Calculations on intermetallic VAu3 in Pmmn with TM yield a mean density of states in a window of roughly ±0.4 eV centred on E_F of 0.773 states/eV per atom and a max. atomic spin moment m_s of 2.066 μ_B.